Relaxed structures from a DFT study of Cl on C's site at the Si core of the basal 30° Shockley partial in SiC (P63mc)

They can include metastable forms and reference structures, such as a clean host or a free molecule. Learned potentials proposed many of the starting structures, and made any amorphous part.

The defect in the dipole's cell (C447ClSi448, charge +2, net moment 1 μB), relaxed in r2SCAN:
896
Lattice="19.1785 -20.1684 -0.681 18.2296 20.1684 0.7312 0 0 12.3107" pbc="T T T"
Si 11.867 0.264 0.044
Si 20.799 -2.196 0.122
C 15.391 -0.33 0.082
C 17.274 -17.956 0.197
Si 20.839 -17.333 0.199
C 20.892 -5.355 0.236
Si 19.094 -4.729 0.224
C 19.044 -2.834 0.151
C 24.419 -2.809 0.179
Si 15.483 -2.218 0.189
C 15.554 -15.432 0.287
C 20.888 -15.443 0.251
Si 19.115 -14.809 0.262
C 19.14 -12.914 0.291
C 24.501 -12.931 0.315
Si 15.585 -12.286 0.324
Si 20.924 -12.294 0.292
C 15.592 -10.403 0.324
C 20.93 -10.4 0.302
Si 17.367 -9.772 0.301
Si 22.709 -9.772 0.324
C 17.359 -7.88 0.281
C 22.703 -7.865 0.317
Si 15.578 -7.26 0.296
Si 20.91 -7.249 0.281
C 15.559 -5.376 0.268
Si 13.777 -4.755 0.309
Si 24.453 -4.717 0.279
C 13.738 -2.863 0.273
Si 10.248 -2.318 0.336
C 13.806 -12.901 0.363
C 10.257 -10.389 0.425
C 26.287 -10.411 0.39
Si 12.036 -9.771 0.374
C 12.032 -7.891 0.354
Si 10.252 -7.284 0.415
Si 26.274 -7.281 0.416
C 10.248 -5.413 0.42
C 26.269 -5.338 0.388
Si 28.073 -9.794 0.46
C 28.069 -7.873 0.488
Si 8.479 -4.784 0.495
C 8.486 -2.906 0.535
Si 26.059 -2.03 0.46
C 31.687 -5.359 0.61
Si 29.924 -4.727 0.578
Si 8.667 0.246 0.592
C 3.223 -2.845 0.67
C 30.015 -2.82 0.688
Si 5.002 -2.222 0.652
Si 31.841 -2.185 0.743
C 5.075 -0.328 0.751
Si 3.329 0.312 0.781
Si 35.435 0.325 0.848
C 31.905 -0.293 0.857
C 3.427 2.202 0.877
Si 7.051 2.783 0.94
Si 30.183 0.376 0.951
C 8.848 2.113 0.99
C 30.213 2.254 1.033
Si 33.749 2.852 0.968
C 7.09 4.682 0.998
Si 5.303 5.332 0.966
Si 7.111 7.847 1.044
Si 28.486 2.981 1.141
Si 10.698 5.29 1.123
Si 32.022 5.381 1.07
C 10.691 7.208 1.127
C 28.492 4.829 1.159
Si 26.711 5.429 1.234
C 26.709 7.301 1.227
Si 12.475 7.844 1.209
Si 28.488 7.91 1.169
C 12.468 9.748 1.222
Si 24.927 10.402 1.225
C 24.929 12.282 1.222
C 24.997 2.262 1.305
C 12.497 4.682 1.258
C 23.182 4.756 1.315
Si 16.075 5.349 1.326
Si 21.401 5.377 1.337
C 16.052 7.245 1.284
C 21.384 7.266 1.307
Si 17.828 7.876 1.304
Si 23.153 7.901 1.281
C 17.819 9.765 1.294
C 23.15 9.778 1.264
Si 14.255 10.382 1.266
Si 19.599 10.399 1.292
C 14.26 12.286 1.289
C 19.606 12.292 1.301
Si 12.487 12.908 1.261
Si 17.834 12.913 1.312
Si 23.16 12.91 1.27
C 17.858 14.803 1.346
C 23.176 14.792 1.302
Si 16.094 15.436 1.35
Si 21.414 15.431 1.34
Si 25.053 0.385 1.444
C 14.339 2.189 1.419
C 19.702 2.218 1.419
Si 12.522 2.783 1.352
Si 17.911 2.839 1.421
Si 23.213 2.875 1.361
C 17.864 4.727 1.355
C 16.145 17.333 1.416
Si 17.937 17.964 1.427
C 23.336 -0.295 1.513
Si 19.794 0.325 1.524
C 18.01 19.859 1.502
C 18.052 -0.321 1.566
Si 14.447 0.298 1.596
C 19.934 -17.959 1.725
Si 18.173 -17.326 1.745
C 16.386 -2.846 1.726
C 21.713 -2.825 1.685
Si 18.137 -2.209 1.678
Si 23.461 -2.177 1.698
C 12.66 -0.352 1.692
C 18.217 -15.439 1.796
Si 16.45 -14.802 1.826
Si 21.793 -14.818 1.799
C 21.817 -12.919 1.829
Si 18.251 -12.29 1.835
C 18.258 -10.402 1.838
Si 20.035 -9.771 1.837
C 14.693 -7.88 1.844
C 20.027 -7.874 1.821
Si 18.241 -7.254 1.813
C 18.22 -5.366 1.774
C 23.578 -5.341 1.817
Si 16.433 -4.739 1.788
Si 21.767 -4.724 1.771
C 27.207 -2.723 1.836
Si 12.823 -2.234 1.804
C 16.471 -12.912 1.855
Si 12.925 -12.271 1.912
Si 23.604 -12.303 1.852
C 12.927 -10.396 1.904
C 23.606 -10.403 1.87
Si 14.701 -9.77 1.865
Si 25.388 -9.782 1.923
C 25.379 -7.864 1.937
Si 12.911 -7.265 1.881
Si 23.586 -7.243 1.864
C 12.892 -5.379 1.864
Si 11.111 -4.757 1.942
Si 27.198 -4.675 1.929
C 11.064 -2.832 1.949
Si 9.364 -9.771 1.972
C 9.362 -7.897 1.96
Si 7.59 -7.274 2.021
Si 28.971 -7.241 2.049
C 7.598 -5.4 2.045
C 28.979 -5.318 2.067
Si 5.84 -4.75 2.106
Si 7.666 -2.26 2.117
Si 32.6 -4.73 2.182
C 5.877 -2.856 2.165
Si 2.356 -2.209 2.221
Si 29.075 -2.139 2.193
C 7.827 -0.368 2.195
C 32.665 -2.831 2.269
Si 34.463 -2.199 2.29
C 2.424 -0.314 2.298
Si 0.675 0.32 2.323
Si 6.027 0.285 2.279
C 34.535 -0.305 2.378
Si 32.787 0.339 2.424
Si 27.64 0.559 2.358
C 6.126 2.173 2.447
Si 4.346 2.817 2.433
C 29.283 -0.283 2.469
C 32.852 2.224 2.504
C 4.395 4.711 2.49
Si 9.78 2.723 2.62
Si 31.104 2.874 2.576
C 9.791 4.643 2.627
C 31.128 4.755 2.616
Si 8.001 5.302 2.561
C 8.008 7.217 2.588
C 27.62 2.372 2.701
Si 29.373 5.426 2.691
C 29.377 7.299 2.699
Si 9.794 7.838 2.657
C 9.789 9.749 2.687
Si 25.851 2.934 2.817
C 25.828 4.798 2.79
Si 13.395 5.325 2.8
Si 24.052 5.405 2.838
C 13.376 7.229 2.763
C 18.721 7.256 2.849
C 24.043 7.286 2.817
Si 15.156 7.862 2.812
Si 20.493 7.887 2.844
Si 25.817 7.91 2.772
C 15.146 9.757 2.811
C 20.487 9.771 2.829
C 25.815 9.78 2.756
Si 11.573 10.382 2.752
Si 16.929 10.392 2.831
Si 22.263 10.405 2.808
C 11.572 12.297 2.78
C 16.936 12.289 2.846
C 22.269 12.291 2.811
Si 15.162 12.91 2.839
Si 20.499 12.915 2.841
C 11.606 2.135 2.895
C 22.351 2.234 2.918
Si 15.235 2.824 2.946
Si 20.567 2.853 2.943
C 15.19 4.713 2.865
C 20.525 4.739 2.888
Si 18.742 5.363 2.886
C 15.187 14.804 2.873
C 20.52 14.801 2.874
Si 18.757 15.435 2.895
C 26.051 -0.249 2.975
Si 22.427 0.344 3.035
C 17.034 2.207 2.969
C 18.802 17.329 2.955
C 15.398 -0.334 3.126
C 20.689 -0.31 3.08
Si 17.14 0.312 3.081
C 19.036 -2.835 3.229
C 24.438 -2.79 3.248
Si 20.789 -2.197 3.203
C 17.275 -17.955 3.275
Si 20.84 -17.333 3.275
C 20.889 -15.443 3.329
Si 19.116 -14.809 3.339
C 15.559 -5.376 3.342
C 20.889 -5.358 3.314
Si 19.092 -4.73 3.302
C 13.737 -2.867 3.329
Si 15.482 -2.222 3.253
Si 26.222 -2.115 3.32
Si 11.789 0.253 3.293
C 15.555 -15.432 3.365
C 13.807 -12.901 3.441
C 19.14 -12.914 3.369
C 24.499 -12.927 3.393
Si 15.586 -12.285 3.401
Si 20.924 -12.294 3.369
C 15.591 -10.403 3.398
C 20.929 -10.401 3.379
Si 12.036 -9.771 3.45
Si 17.367 -9.773 3.377
Si 22.708 -9.773 3.402
C 12.033 -7.891 3.431
C 17.359 -7.88 3.357
C 22.699 -7.87 3.394
Si 15.579 -7.261 3.373
Si 20.909 -7.25 3.359
C 26.279 -5.3 3.445
Si 13.778 -4.757 3.381
Si 24.468 -4.697 3.356
C 10.257 -10.386 3.503
C 26.288 -10.41 3.468
Si 28.071 -9.779 3.535
Si 10.252 -7.285 3.484
Si 26.284 -7.223 3.481
C 10.247 -5.415 3.49
C 28.066 -7.858 3.564
Si 8.476 -4.79 3.584
C 8.474 -2.917 3.646
Si 10.227 -2.317 3.596
C 31.675 -5.351 3.689
Si 29.902 -4.701 3.652
C 3.224 -2.845 3.742
C 29.937 -2.802 3.727
Si 5.003 -2.222 3.722
Si 31.763 -2.182 3.803
C 5.085 -0.327 3.794
Si 3.334 0.311 3.838
Si 8.593 0.26 3.841
C 31.868 -0.29 3.946
Si 35.437 0.325 3.927
Si 30.116 0.362 4.025
C 3.43 2.201 3.951
Si 7.037 2.799 4.025
Si 33.749 2.852 4.046
Si 5.3 5.338 4.045
C 8.812 2.137 4.086
C 30.207 2.245 4.113
C 7.082 4.693 4.077
Si 32.022 5.381 4.148
Si 7.111 7.85 4.122
C 10.217 -0.507 4.159
Si 28.478 2.94 4.226
C 28.487 4.808 4.239
Si 10.7 5.291 4.198
C 10.691 7.208 4.204
Si 28.488 7.913 4.247
C 12.502 4.687 4.33
Si 26.713 5.427 4.311
C 26.71 7.301 4.304
Si 12.474 7.847 4.286
C 12.466 9.751 4.299
C 23.15 9.779 4.341
Si 14.252 10.385 4.343
Si 24.927 10.404 4.302
C 24.93 12.283 4.298
Si 12.478 12.917 4.337
Si 23.161 12.91 4.345
C 24.991 2.275 4.371
Si 12.535 2.793 4.424
Si 23.214 2.879 4.434
C 17.862 4.726 4.433
C 23.179 4.761 4.391
Si 16.073 5.348 4.404
Si 21.399 5.38 4.414
C 16.052 7.245 4.362
C 21.383 7.268 4.384
Si 17.828 7.876 4.381
Si 23.152 7.902 4.358
C 17.819 9.765 4.371
Si 19.599 10.399 4.37
C 14.255 12.29 4.366
C 19.606 12.292 4.379
Si 17.833 12.913 4.39
C 17.858 14.803 4.424
C 23.176 14.792 4.375
Si 16.093 15.436 4.428
Si 21.415 15.431 4.415
Si 25.092 0.393 4.475
C 14.356 2.191 4.491
C 19.698 2.218 4.497
Si 17.908 2.838 4.499
C 16.147 17.332 4.496
Si 17.937 17.964 4.506
C 18.031 -0.32 4.646
C 23.35 -0.286 4.568
Si 19.781 0.325 4.602
C 18.011 19.859 4.582
Si 23.47 -2.175 4.735
C 12.845 -0.367 4.748
Si 14.532 0.297 4.658
C 19.937 -17.96 4.802
Si 18.174 -17.327 4.822
Si 21.77 -4.72 4.843
C 16.372 -2.843 4.804
C 21.71 -2.822 4.752
Si 18.125 -2.208 4.754
C 18.217 -15.439 4.874
Si 16.45 -14.802 4.904
Si 21.79 -14.814 4.878
C 16.47 -12.911 4.932
C 21.817 -12.915 4.907
Si 18.251 -12.29 4.912
Si 23.605 -12.301 4.93
C 18.257 -10.402 4.916
C 23.608 -10.4 4.948
Si 14.706 -9.775 4.943
Si 20.034 -9.772 4.915
C 14.704 -7.893 4.922
C 20.025 -7.875 4.899
Si 18.239 -7.254 4.89
Si 23.589 -7.243 4.934
C 12.926 -5.418 4.942
C 18.216 -5.366 4.852
C 23.573 -5.348 4.884
Si 16.428 -4.738 4.866
C 27.184 -2.722 4.916
Si 12.869 -2.261 4.878
Si 12.925 -12.269 4.989
C 12.928 -10.394 4.982
Si 25.391 -9.77 4.995
C 9.365 -7.889 5.038
C 25.385 -7.851 5.003
Si 12.928 -7.285 4.958
Si 11.152 -4.837 5.016
Si 27.184 -4.656 5.001
C 11.165 -3.008 5.019
Si 9.366 -9.767 5.051
Si 7.589 -7.276 5.1
Si 28.967 -7.23 5.123
C 7.591 -5.405 5.125
C 28.97 -5.318 5.147
Si 5.831 -4.756 5.184
C 5.845 -2.87 5.245
Si 7.603 -2.252 5.199
Si 32.593 -4.725 5.252
C 32.643 -2.828 5.325
Si 2.363 -2.209 5.299
Si 29.018 -2.141 5.258
C 7.615 -0.358 5.296
Si 34.447 -2.199 5.357
C 2.443 -0.314 5.374
Si 0.684 0.319 5.4
Si 5.93 0.302 5.37
C 29.164 -0.259 5.526
C 34.533 -0.305 5.45
Si 32.785 0.337 5.484
C 6.102 2.187 5.527
Si 4.336 2.829 5.513
C 32.852 2.223 5.579
Si 31.102 2.871 5.644
C 4.388 4.719 5.568
Si 8.003 5.304 5.638
Si 9.799 2.736 5.687
C 9.797 4.65 5.703
C 31.128 4.755 5.691
C 8.009 7.218 5.665
Si 9.794 7.841 5.734
C 27.589 2.384 5.77
Si 29.374 5.429 5.759
C 13.374 7.227 5.841
C 29.378 7.301 5.774
Si 25.817 7.911 5.849
C 9.788 9.753 5.762
C 25.816 9.782 5.833
Si 11.571 10.386 5.829
C 10.243 -0.516 5.898
Si 25.832 2.95 5.882
C 15.188 4.713 5.946
C 25.821 4.81 5.866
Si 13.392 5.323 5.88
Si 24.047 5.411 5.915
C 18.721 7.257 5.926
C 24.041 7.29 5.894
Si 15.155 7.863 5.89
Si 20.492 7.888 5.921
C 15.145 9.758 5.887
C 20.487 9.772 5.907
Si 16.928 10.392 5.908
Si 22.264 10.405 5.886
C 11.569 12.3 5.858
C 16.934 12.29 5.924
C 22.27 12.293 5.889
Si 15.159 12.912 5.915
Si 20.5 12.915 5.918
C 15.183 14.806 5.949
C 25.935 -0.248 6.012
C 11.637 2.153 5.954
C 22.351 2.238 5.992
Si 15.232 2.822 6.027
Si 20.568 2.854 6.019
C 20.525 4.74 5.964
Si 18.742 5.363 5.963
C 20.522 14.802 5.951
Si 18.758 15.436 5.972
C 18.807 17.33 6.032
C 20.692 -0.31 6.15
Si 22.432 0.347 6.091
Si 27.589 0.569 6.126
C 17.032 2.207 6.052
C 15.391 -0.33 6.238
Si 11.867 0.263 6.2
Si 17.137 0.313 6.18
C 19.031 -2.835 6.301
C 24.379 -2.821 6.289
Si 15.483 -2.218 6.344
Si 20.783 -2.197 6.267
Si 26.133 -2.098 6.331
C 17.274 -17.955 6.352
Si 20.839 -17.333 6.354
C 15.554 -15.432 6.442
C 20.888 -15.442 6.407
Si 19.115 -14.809 6.417
C 19.14 -12.914 6.446
Si 20.924 -12.293 6.447
C 17.36 -7.879 6.437
Si 20.909 -7.249 6.434
C 15.559 -5.375 6.423
C 20.889 -5.357 6.389
Si 19.092 -4.73 6.377
Si 24.454 -4.708 6.42
C 13.738 -2.863 6.428
C 13.806 -12.901 6.518
C 24.501 -12.929 6.471
Si 15.585 -12.285 6.48
C 15.592 -10.403 6.479
C 20.929 -10.4 6.457
C 26.288 -10.409 6.542
Si 12.036 -9.771 6.529
Si 17.367 -9.772 6.456
Si 22.708 -9.771 6.478
C 12.033 -7.891 6.509
C 22.7 -7.868 6.469
Si 15.579 -7.26 6.451
C 26.273 -5.3 6.529
Si 13.777 -4.755 6.464
Si 10.248 -2.318 6.491
C 10.257 -10.388 6.58
Si 28.071 -9.777 6.611
C 28.065 -7.857 6.642
Si 10.252 -7.284 6.571
Si 26.282 -7.22 6.55
C 10.249 -5.413 6.575
Si 8.479 -4.784 6.651
Si 29.904 -4.699 6.714
C 8.486 -2.906 6.691
Si 8.667 0.246 6.747
C 31.676 -5.351 6.765
C 3.224 -2.845 6.826
C 29.944 -2.8 6.795
Si 5.002 -2.222 6.808
Si 31.764 -2.187 6.862
C 5.076 -0.328 6.906
Si 3.33 0.312 6.936
C 31.882 -0.294 7.005
Si 35.433 0.325 6.999
C 3.427 2.202 7.032
Si 30.146 0.352 7.073
C 8.848 2.113 7.145
Si 7.051 2.784 7.095
Si 33.747 2.852 7.12
Si 5.304 5.333 7.121
C 30.201 2.246 7.183
C 7.09 4.683 7.153
Si 32.021 5.381 7.224
Si 7.112 7.851 7.197
Si 28.481 2.987 7.289
C 28.491 4.835 7.313
Si 10.698 5.291 7.278
C 10.691 7.209 7.281
Si 28.488 7.91 7.324
C 24.982 2.287 7.444
C 12.497 4.682 7.413
Si 26.709 5.43 7.388
C 16.053 7.246 7.439
C 26.708 7.302 7.383
Si 12.474 7.847 7.363
Si 23.152 7.902 7.436
C 12.466 9.752 7.375
C 17.819 9.765 7.449
C 23.15 9.779 7.419
Si 14.252 10.386 7.42
Si 19.599 10.4 7.448
Si 24.927 10.403 7.381
C 14.255 12.29 7.443
C 24.929 12.282 7.377
Si 12.478 12.917 7.411
Si 23.16 12.91 7.425
Si 25.036 0.406 7.539
Si 12.522 2.783 7.508
Si 23.209 2.886 7.51
C 17.864 4.727 7.51
C 23.175 4.765 7.469
Si 16.075 5.349 7.481
Si 21.397 5.381 7.492
C 21.382 7.269 7.462
Si 17.828 7.876 7.459
C 19.606 12.293 7.456
Si 17.833 12.914 7.467
C 17.857 14.804 7.501
C 23.176 14.792 7.457
Si 16.091 15.437 7.502
Si 21.415 15.431 7.495
C 14.339 2.189 7.575
C 19.703 2.218 7.575
Si 17.912 2.839 7.576
C 16.141 17.333 7.566
Si 17.934 17.964 7.579
C 18.053 -0.321 7.723
C 23.321 -0.287 7.653
Si 19.795 0.325 7.679
C 18.009 19.859 7.656
C 21.685 -2.823 7.824
Si 18.137 -2.209 7.833
Si 23.433 -2.175 7.777
C 12.661 -0.352 7.847
Si 14.447 0.298 7.752
C 19.934 -17.959 7.88
Si 18.173 -17.326 7.898
C 18.221 -5.365 7.931
Si 16.434 -4.739 7.944
Si 21.763 -4.719 7.92
C 16.386 -2.846 7.883
C 18.217 -15.439 7.951
Si 16.45 -14.802 7.98
Si 21.793 -14.818 7.955
C 16.471 -12.912 8.01
C 21.818 -12.918 7.984
Si 18.251 -12.29 7.99
Si 23.604 -12.302 8.007
C 18.258 -10.402 7.994
C 23.606 -10.401 8.025
Si 14.701 -9.77 8.02
Si 20.035 -9.771 7.992
C 14.693 -7.88 8
C 20.028 -7.873 7.977
Si 12.911 -7.265 8.036
Si 18.242 -7.254 7.969
Si 23.584 -7.243 8.011
C 12.892 -5.379 8.02
C 23.573 -5.345 7.966
C 27.257 -2.752 7.993
Si 12.824 -2.234 7.96
Si 12.924 -12.271 8.067
C 12.927 -10.396 8.06
Si 9.364 -9.771 8.128
Si 25.388 -9.779 8.068
C 9.362 -7.897 8.115
C 25.379 -7.861 8.072
Si 11.112 -4.757 8.097
Si 27.203 -4.664 8.065
C 11.065 -2.832 8.105
Si 7.59 -7.274 8.176
Si 28.973 -7.238 8.195
C 7.598 -5.4 8.2
C 28.982 -5.321 8.224
Si 5.84 -4.75 8.261
Si 32.595 -4.729 8.324
C 5.877 -2.856 8.321
Si 7.666 -2.26 8.273
Si 29.062 -2.148 8.333
C 32.65 -2.829 8.393
Si 2.355 -2.209 8.375
Si 34.454 -2.198 8.43
C 7.827 -0.368 8.351
Si 6.027 0.285 8.434
C 2.423 -0.314 8.453
C 34.53 -0.305 8.528
Si 0.675 0.32 8.476
Si 27.639 0.575 8.478
C 29.268 -0.286 8.629
Si 32.78 0.339 8.56
C 6.126 2.173 8.602
Si 4.346 2.817 8.588
C 4.395 4.711 8.645
C 32.849 2.224 8.655
Si 31.1 2.875 8.717
Si 8.001 5.303 8.716
C 8.008 7.218 8.742
Si 25.878 -1.936 8.839
Si 9.78 2.723 8.775
C 9.791 4.643 8.781
C 31.127 4.756 8.768
Si 29.371 5.426 8.845
Si 9.794 7.839 8.81
C 9.789 9.75 8.838
C 27.617 2.38 8.851
C 25.825 4.797 8.946
C 13.376 7.229 8.916
C 29.377 7.298 8.856
Si 25.817 7.909 8.928
C 25.815 9.78 8.912
Si 11.573 10.382 8.905
C 11.573 12.296 8.936
C 11.606 2.135 9.05
Si 25.844 2.93 8.964
C 15.19 4.713 9.021
C 20.525 4.739 9.043
Si 13.395 5.325 8.954
Si 18.742 5.363 9.042
Si 24.05 5.406 8.993
C 18.721 7.256 9.004
C 24.042 7.286 8.972
Si 15.156 7.863 8.966
Si 20.492 7.888 8.999
C 15.146 9.758 8.964
C 20.486 9.772 8.985
Si 16.929 10.392 8.986
Si 22.263 10.405 8.964
C 16.935 12.29 9.001
C 22.269 12.291 8.966
Si 15.161 12.911 8.991
Si 20.499 12.915 8.996
C 15.184 14.806 9.027
C 20.52 14.801 9.029
Si 18.756 15.435 9.049
C 26.022 -0.146 9.1
C 17.036 2.207 9.125
C 22.355 2.236 9.074
Si 15.236 2.823 9.102
Si 20.57 2.853 9.099
C 18.801 17.329 9.108
C 20.693 -0.309 9.238
Si 17.142 0.312 9.237
Si 22.431 0.346 9.18
C 15.4 -0.334 9.282
C 17.274 -17.955 9.429
Si 20.84 -17.334 9.43
C 19.039 -2.833 9.389
C 24.355 -2.806 9.37
Si 15.484 -2.222 9.409
Si 20.795 -2.195 9.354
Si 11.789 0.253 9.449
C 15.554 -15.432 9.519
C 20.889 -15.443 9.484
Si 19.115 -14.809 9.494
C 19.14 -12.914 9.524
C 24.499 -12.928 9.548
Si 20.924 -12.294 9.524
C 20.93 -10.4 9.535
Si 17.367 -9.772 9.533
C 17.36 -7.879 9.513
C 22.702 -7.866 9.55
Si 15.579 -7.261 9.529
Si 20.909 -7.248 9.514
C 15.56 -5.376 9.498
C 20.89 -5.354 9.471
Si 13.779 -4.757 9.537
Si 19.093 -4.728 9.458
Si 24.452 -4.705 9.498
C 13.739 -2.867 9.485
C 13.807 -12.901 9.595
Si 15.586 -12.285 9.556
C 15.592 -10.403 9.554
C 26.287 -10.411 9.62
Si 12.036 -9.772 9.605
Si 22.709 -9.772 9.557
C 12.033 -7.892 9.587
Si 10.252 -7.285 9.639
Si 26.273 -7.272 9.615
C 10.247 -5.416 9.645
C 26.275 -5.324 9.593
C 10.256 -10.387 9.658
Si 28.073 -9.792 9.686
C 28.068 -7.87 9.716
Si 8.476 -4.79 9.739
C 31.682 -5.355 9.845
Si 29.916 -4.719 9.789
C 8.474 -2.917 9.802
Si 10.227 -2.317 9.752
C 3.223 -2.844 9.897
C 29.977 -2.806 9.89
Si 5.003 -2.222 9.877
Si 31.817 -2.179 9.938
C 5.084 -0.327 9.949
Si 3.333 0.311 9.993
Si 8.593 0.26 9.996
C 31.877 -0.287 10.097
Si 35.436 0.325 10.077
Si 30.132 0.387 10.147
C 3.429 2.201 10.106
C 8.812 2.137 10.241
Si 7.037 2.799 10.18
Si 33.748 2.852 10.197
C 7.082 4.693 10.232
Si 5.3 5.337 10.2
C 10.217 -0.507 10.314
C 30.21 2.254 10.264
Si 32.022 5.381 10.301
Si 7.11 7.847 10.275
Si 28.475 2.937 10.375
C 28.486 4.804 10.397
Si 10.7 5.291 10.352
C 10.691 7.208 10.357
Si 12.475 7.843 10.44
Si 28.487 7.912 10.403
C 24.997 2.267 10.538
C 12.503 4.687 10.484
C 23.181 4.757 10.548
Si 26.712 5.422 10.466
C 16.052 7.244 10.517
C 21.384 7.267 10.539
C 26.71 7.297 10.46
Si 17.828 7.875 10.537
Si 23.153 7.901 10.513
C 12.468 9.747 10.452
C 17.819 9.765 10.526
C 23.15 9.778 10.497
Si 14.255 10.383 10.498
Si 19.599 10.399 10.526
Si 24.927 10.403 10.458
C 14.259 12.287 10.521
C 19.606 12.292 10.535
C 24.93 12.283 10.454
Si 12.485 12.91 10.486
Si 17.833 12.913 10.545
Si 23.16 12.91 10.501
C 23.176 14.792 10.53
Si 25.098 0.385 10.637
C 14.356 2.191 10.646
Si 12.535 2.793 10.579
Si 23.218 2.876 10.592
C 17.863 4.726 10.588
Si 16.074 5.347 10.559
Si 21.401 5.378 10.569
C 17.858 14.803 10.579
Si 16.093 15.436 10.58
Si 21.414 15.431 10.571
C 16.143 17.333 10.643
C 23.361 -0.286 10.728
C 19.701 2.217 10.654
Si 17.91 2.837 10.655
Si 17.936 17.964 10.657
C 18.01 19.859 10.736
C 18.036 -0.319 10.804
Si 14.533 0.297 10.814
Si 19.786 0.324 10.759
C 21.725 -2.818 10.916
Si 18.131 -2.207 10.913
Si 23.479 -2.16 10.892
C 12.845 -0.367 10.903
C 19.936 -17.96 10.957
Si 18.174 -17.328 10.976
C 18.217 -15.439 11.029
Si 21.79 -14.815 11.033
Si 18.24 -7.254 11.046
C 18.218 -5.364 11.009
C 23.578 -5.334 11.045
Si 16.429 -4.737 11.022
Si 21.767 -4.717 11.001
C 16.377 -2.842 10.962
Cl 27.254 -2.727 11.045
Si 12.87 -2.261 11.034
Si 16.449 -14.802 11.059
C 16.47 -12.911 11.088
C 21.816 -12.916 11.062
Si 12.925 -12.27 11.144
Si 18.251 -12.29 11.068
Si 23.603 -12.304 11.086
C 12.928 -10.395 11.137
C 18.258 -10.402 11.072
C 23.606 -10.403 11.103
Si 14.706 -9.775 11.098
Si 20.035 -9.771 11.07
C 14.704 -7.893 11.077
C 20.026 -7.873 11.055
Si 12.928 -7.285 11.114
Si 23.587 -7.244 11.092
C 12.926 -5.418 11.097
Si 9.366 -9.767 11.206
Si 25.388 -9.784 11.15
C 9.365 -7.889 11.194
C 25.383 -7.864 11.159
Si 27.193 -5.037 11.164
Si 11.152 -4.837 11.171
C 11.165 -3.008 11.174
Si 7.588 -7.276 11.255
Si 28.99 -7.293 11.277
C 7.59 -5.405 11.28
C 28.998 -5.357 11.302
Si 5.83 -4.756 11.34
Si 32.603 -4.73 11.406
C 5.844 -2.87 11.4
Si 7.603 -2.252 11.354
C 32.662 -2.828 11.483
Si 2.362 -2.209 11.453
Si 34.465 -2.198 11.512
Si 29.438 -2.044 11.479
C 7.615 -0.358 11.451
C 2.442 -0.314 11.529
Si 5.93 0.302 11.525
C 34.539 -0.305 11.605
Si 0.683 0.318 11.554
Si 32.796 0.342 11.638
C 29.22 -0.239 11.695
C 6.102 2.187 11.682
C 32.854 2.225 11.734
Si 4.335 2.829 11.668
C 4.388 4.719 11.723
Si 9.799 2.736 11.842
Si 31.107 2.876 11.798
C 31.129 4.756 11.846
Si 8.003 5.303 11.793
C 8.008 7.217 11.82
C 27.599 2.361 11.929
C 9.797 4.65 11.858
Si 29.374 5.427 11.915
C 29.378 7.299 11.93
Si 9.795 7.835 11.889
C 9.79 9.747 11.918
Si 25.84 2.936 12.044
C 25.825 4.798 12.026
Si 13.392 5.322 12.035
C 13.374 7.226 11.996
C 24.043 7.286 12.05
Si 15.155 7.861 12.045
Si 25.818 7.91 12.005
C 15.146 9.756 12.042
C 25.816 9.781 11.989
Si 11.579 10.371 11.984
Si 22.264 10.405 12.041
C 11.586 12.284 12.013
C 22.27 12.293 12.044
C 10.243 -0.516 12.052
C 11.637 2.153 12.109
C 15.188 4.712 12.102
C 20.527 4.737 12.12
Si 18.743 5.362 12.119
Si 24.05 5.405 12.071
C 18.721 7.256 12.082
Si 20.494 7.887 12.077
C 20.487 9.771 12.062
Si 16.929 10.391 12.064
C 16.936 12.289 12.079
Si 15.162 12.909 12.07
Si 20.5 12.915 12.074
C 15.188 14.804 12.105
C 20.522 14.802 12.106
Si 18.758 15.436 12.127
C 25.959 -0.282 12.191
C 17.032 2.207 12.207
C 22.357 2.232 12.152
Si 15.232 2.822 12.182
Si 20.571 2.852 12.177
C 18.804 17.331 12.186
C 20.701 -0.31 12.31
Si 17.137 0.313 12.335
Si 22.443 0.344 12.256
Si 27.608 0.554 12.313
